First-principles data

Formula, Case, Theory, Remark, Result
clean Mo(110), "reaction ZnEt2 → ZnEt* + Et* (ZnEt2 = diethylzinc) at a full inhibitor layer of (dimethylamino)trimethylsilane (bound by SiMe3(NMe2) → SiC5H14N* + ½ H2; 2.0 per nm²), supercell area 1.54 nm², p_gas = 10 Pa", transition-state theory on r2SCAN+rVV10, "not checked against measurements; a lower path may exist; from a constrained structure, not a true saddle; the inhibitors move aside, over an unknown barrier; the top may be a constrained point on the way into the layer; with estimated vibrations", log10 of the first-order pre-exponential factor for reaction of the adsorbed species in s⁻¹ at 250 °C 12.1; decadic logarithm of the rate coefficient in s⁻¹ for reaction out of the adsorbed state at 250 °C 2.2
clean Ru(0001), "reaction RuCpEt(CO)2 → Ru(C5H5)Et(CO)* + CO* (RuCpEt(CO)2 = dicarbonyl(cyclopentadienyl)(ethyl)ruthenium) at a full inhibitor layer of acetylacetone (enol) (bound by Hacac → C5H7O2* + ½ H2; 2.5 per nm²), supercell area 1.57 nm², p_gas = 10 Pa", transition-state theory on r2SCAN+rVV10, "not checked against measurements; from a constrained structure, not a true saddle; the inhibitors move aside, over an unknown barrier; with estimated vibrations", log10 of the first-order pre-exponential factor for reaction of the adsorbed species in s⁻¹ at 250 °C 11.1; decadic logarithm of the rate coefficient in s⁻¹ for reaction out of the adsorbed state at 250 °C -5.0
amorphous HfO2 surface with an OH density of 6.7 nm⁻², "reaction [C5H7O2]* + Ru(EtCp)2 → EtCp* + [C5H7O2]Ru(EtCp)* (Ru(EtCp)2 = bis(ethylcyclopentadienyl)ruthenium) at a full inhibitor layer of acetylacetone (enol) (bound by Hacac + OH* → C5H7O2* + H2O; 3.3 per nm²), less one molecule per cell,, supercell area 1.19 nm², p_gas = 10 Pa", transition-state theory on r2SCAN+rVV10, "not checked against measurements; crowded by its periodic images; from a constrained structure, not a true saddle; one patch of a glass that a learned potential made; with estimated vibrations", log10 of the first-order pre-exponential factor for reaction of the adsorbed species in s⁻¹ at 250 °C 12.5; decadic logarithm of the rate coefficient in s⁻¹ for reaction out of the adsorbed state at 250 °C -35.4
clean W(110), "reaction MoCl5 → MoCl4* + Cl* at a full inhibitor layer of methanesulfonic acid (bound by MeSO3H → CH3SO3* + ½ H2; 6.1 per nm²), supercell area 1.48 nm², p_gas = 10 Pa", transition-state theory on r2SCAN+rVV10, "not checked against measurements; each molecule is taken to wait as the bound ion; from a constrained structure, not a true saddle; the adsorbed precursor is ionized, so this holds only at about one per cell; with estimated vibrations", log10 of the first-order pre-exponential factor for reaction of the adsorbed species in s⁻¹ at 400 °C 11.4; decadic logarithm of the rate coefficient in s⁻¹ for reaction out of the adsorbed state at 400 °C -22.4
"methylated amorphous SiO2 (a model of SiOCH), with 2.8 Si-CH3 and 1.4 OH per nm², carrying the product of O-H* + Ru(dmbd)(CO)3 → O-Ru(CO)3(dmbd·H)*", "reaction Ru(CO)3(dmbd·H)* + H2 → RuH(CO)3(dmbd·H)* + H* (with that H on an atom that held the fragment), supercell area 1.45 nm², p_gas = 10 Pa", transition-state theory on r2SCAN+rVV10, not checked against measurements; one patch of a glass that a learned potential made; the slab may have a lower form; with estimated vibrations, log10 of the first-order pre-exponential factor for reaction of the adsorbed species in s⁻¹ at 250 °C 11.5; decadic logarithm of the rate coefficient in s⁻¹ for reaction out of the adsorbed state at 250 °C 0.0
O-terminated TiN(111) with 1 ML O on the sites of the next N layer and H on 1/3 of the O atoms, "reaction Ru(tmm)(CO)3 → Ru(tmm)(CO)2* + CO (Ru(tmm)(CO)3 = tricarbonyl(trimethylenemethane)ruthenium) at a full inhibitor layer of trimethoxy(propyl)silane (bound by Si(nPr)(OMe)3 + H* → SiC5H13O2* + CH4O; 1.8 per nm²), supercell area 1.62 nm², p_gas = 10 Pa", transition-state theory on r2SCAN+rVV10, "not checked against measurements; from a constrained structure, not a true saddle; with estimated vibrations", log10 of the first-order pre-exponential factor for reaction of the adsorbed species in s⁻¹ at 250 °C 13.3; decadic logarithm of the rate coefficient in s⁻¹ for reaction out of the adsorbed state at 250 °C -7.3
clean Pt(111), "reaction Hf(NMe2)4 → Hf(NMe2)3* + NMe2* (Hf(NMe2)4 = tetrakis(dimethylamido)hafnium) at a full inhibitor layer of trimethoxy(propyl)silane (bound by Si(nPr)(OMe)3 → SiC6H15O3* + ½ H2; 1.8 per nm²), supercell area 1.67 nm², p_gas = 10 Pa", transition-state theory on r2SCAN+rVV10, not checked against measurements; an unconfirmed saddle; with estimated vibrations, log10 of the first-order pre-exponential factor for reaction of the adsorbed species in s⁻¹ at 250 °C 11.7; decadic logarithm of the rate coefficient in s⁻¹ for reaction out of the adsorbed state at 250 °C 1.1
amorphous Al2O3 with 7.2 OH per nm², "reaction WCl5 → WCl4* + Cl*, 1.11 nm² cell, gas at 10 Pa", transition-state theory on r2SCAN+rVV10, this method missed its lab check on sticking probabilities; a higher saddle may lie on the way; an unconfirmed saddle; includes a surface proton's move; one patch of a glass that a learned potential made; other bonds change too; the adsorbed molecule has a nearly broken bond; the slab has a lower form; with estimated vibrations, log10 of the first-order pre-exponential factor for reaction of the adsorbed species in s⁻¹ at 250 °C 13.7; decadic logarithm of the rate coefficient in s⁻¹ for reaction out of the adsorbed state at 250 °C 8.6
amorphous Si3N4 with surface densities of 4.3 NH2 and 4.3 NH per nm², "reaction N-H* + MoCl5 → N-MoCl4* + HCl at a full inhibitor layer of 1,2-ethanedithiol (bound by ethanedithiol + NH2* → C2H5S2* + NH3; 3.4 per nm²), supercell area 1.16 nm², p_gas = 10 Pa", transition-state theory on r2SCAN+rVV10, not checked against measurements; its edge-sharing tetrahedra may be unusually reactive; one patch of a glass that a learned potential made; the reference layer relaxed to a lower form; the slab has a lower form; with estimated vibrations, log10 of the first-order pre-exponential factor for reaction of the adsorbed species in s⁻¹ at 400 °C 11.8; decadic logarithm of the rate coefficient in s⁻¹ for reaction out of the adsorbed state at 400 °C -5.7
"hydroxylated ZrO2(-111) in the monoclinic phase, with 4.5 bridging OH/nm²", "reaction MoOCl4 → MoOCl3* + Cl*, supercell area 1.33 nm², p_gas = 10 Pa", transition-state theory on r2SCAN+rVV10, this method missed its lab check on sticking probabilities; includes a rearrangement of the surface; with estimated vibrations, log10 of the first-order pre-exponential factor for reaction of the adsorbed species in s⁻¹ at 250 °C 12.9; decadic logarithm of the rate coefficient in s⁻¹ for reaction out of the adsorbed state at 250 °C 4.7
bare Cu(111), "reaction [C6H6N]* + HfCp(NMe2)3 → NMe2* + [C6H6N]Hf(C5H5)(NMe2)2 (HfCp(NMe2)3 = (cyclopentadienyl)tris(dimethylamido)hafnium) at a full inhibitor layer of aniline (bound by aniline → C6H6N* + ½ H2; 5.4 per nm²), less one molecule per cell,, 1.48 nm² cell, gas at 10 Pa", transition-state theory on r2SCAN+rVV10, "not checked against measurements; a higher saddle may lie on the way; a surface atom is drawn up, over an unknown barrier; an inhibitor lifts off the surface, over an unknown barrier; from a constrained structure, not a true saddle; the true top may be higher; with estimated vibrations", log10 of the first-order pre-exponential factor for reaction of the adsorbed species in s⁻¹ at 250 °C 12.7; decadic logarithm of the rate coefficient in s⁻¹ for reaction out of the adsorbed state at 250 °C -14.0